Computed values

We ran hybrid DFT (HSE06) on a Mn interstitial defect in ordered In0.25Al0.75P (P-43m) (ordered alloy) (remark: a lower state may be missing; less sure for a partly filled d or f shell; the host's gap may be too narrow; this method missed its lab check) and found that its double donor level (+/2+) above E_v is 1.57 eV, its double donor level (+/2+) below E_c is 0.83 eV, its donor level (0/+) above E_v is 2.22 eV and its donor level (0/+) below E_c is 0.18 eV. When the dissociation of adsorbed Al(N(CH3)2)3 into Al(N(CH3)2)2* plus N(CH3)2* on mixed Al/Ni-terminated NiAl(110) preloaded with 3.0 CH2CHCH2 per square nanometre (slab cell with a surface area of 1.64 nm²) is calculated with optB88-vdW//rev-vdW-DF2 (remark: the same calculation in rev-vdW-DF2 missed its lab check on clean surfaces' barriers; the layer rearranges into a higher form than its reference, and a lower one may exist), the activation energy from the adsorbed reactant is 1.00 eV, the transition-state energy referenced to the vapour-phase reactant is -1.29 eV and the change in apparent activation energy relative to the clean surface, both measured from the gas phase is 0.69 eV.